Co2NiAgAl4 (Cmmm) was studied in HSE06, where its DOS near E_F (about ±0.4 eV) equals 0.304 states/eV per atom.
Within HSE06, the (0001) surface of Co (P6/mmm) (10.4 Å film) (remark: doubtful: the cells may be in different spin or electronic states, so their differences needn't come from the stated change) is found to have a DOS near E_F (about ±0.2 eV) of 0.241 states/eV per atom and a spin polarisation in the vicinity of the Fermi level of -13.78 %.
Within HSE06, Nb substituting for Hf in Hf2Cr3Si (P63/mmc) (1 in 12) is found to have a DOS near E_F (about ±0.4 eV) of 0.630 states/eV per atom.
Hf₃Zr₂S₉Se (P3m1) was studied in HSE06+D3(BJ), where its theoretical maximum gap around the Fermi energy equals 1.209 eV and its theoretical electronic gap between occupied and empty levels equals 1.209 eV.
Within r2SCAN, WCo (R3̄m) is found to have a total magnetic moment per atom of 0.79 μB/atom.
Within r²SCAN+rVV10, a neutral Zn vacancy in Co3Zn (P-6m2) (36-atom cell) (remark: doubtful) is found to have a total magnetization of the cell of 47.43 μB.
A (110) film of IrNiCuAl (about 8 Å thick, with Pt for the outermost Al) was studied in LDA, where its DOS near E_F (about ±0.2 eV) equals 1.076 states/eV per atom.
A Sb-for-Se substitution (Sb(Se)) in GdCuOSe (P4/nmm) (1 in every 8 substituted) was studied in HSE06 (remark: doubtful), where its total magnetization of the cell equals 55 μB.
Within OFR2, a neutral P vacancy (site 1 of 2) in Y4P3Se (I4/mmm) (32-atom cell) is found to have a DOS near E_F (about ±0.4 eV) of 0.265 states/eV per atom.
Within r²SCAN+D3(BJ), a freestanding sheet of MoVTe₄ (Cm) (N = 2 layers) (remark: doubtful) is found to have an electron work function of 4.91 eV.
Within HSE06, a Ti-for-W substitution (Ti(W)) in δ-tungsten mononitride (1 in every 18 substituted) is found to have a DOS near E_F (about ±0.4 eV) of 0.407 states/eV per atom.
Within PET-OMat-S (machine-learned potential), neutral antisite Pt on the Au sublattice (Pt(Au)) in Pt₆AuIn (P4/mmm) (32-atom supercell, referenced to the pure elements) is found to have a defect formation energy of -0.23 eV.
Within PBEsol, ScPd₄Au₃ (I4/mmm) is found to have an elastic stiffness c33 of 219.0 GPa, an elastic stiffness c44 of 84.35 GPa, a Poisson's ratio from the Hill-averaged bulk and shear moduli of 0.356, a polycrystalline longitudinal sound velocity of 4.245 km s⁻¹, a v_t (polycrystal) of 2.007 km s⁻¹ and a Debye temperature (elastic) of 267.8 K.
Within MACE-MPA-0 (machine-learned potential), Ta₂MnFe₇Cd₂ (Pm) is found to have a V/N of 13.6 A^3/atom.
Within PBEsol, La₈Sb₅S₃ (R3̄m) is found to have a bulk modulus K of 66 GPa.
Within HLE17, neutral Li at an interstitial site (Liᵢ) in tellurium tetrabromide (P1̄) (supercell of 30 atoms) is found to have a total magnetization of the cell of 1 μB and a largest local spin magnetic moment μ_spin of 0.426 μB.